First-principles data

| compound | symmetry | case | functional | calculated band gap [eV] |
|---|---|---|---|---|
| W₂PtIr | Amm2, No. 38 | using the W₂PtAg cell parameters | hybrid DFT (HSE06) | 0.00 |
| Ta₂AlW₆Ti₃ | Imm2, No. 44 | - | hybrid DFT (HSE06) | 0.00 |
| In4AlN5 | I-4m2 | - | TASK | 0.93 |
| LiSrTlCl₆ | P312, No. 149 | - | mTASK | 3.07 |
| Li₂RuIn | F4̄3m, No. 216 | - | DFT (PBEsol) | 0.00 |
| Ca₃ZnAl₃Ga₂ | P6̄2m, No. 189 | using the Ca₃ZnAl₃Sn₂ cell parameters | DFT (PBEsol) | 0.00 |
| Sn2PtS3Se3 | Cm | +2% biaxial strain in the (001) plane | hybrid DFT (HSE06) | 1.44 |
| Ca₂IrNi | R3m, No. 160 | using the Sr₂IrNi cell parameters | HSE06+D3(BJ) | 0.00 |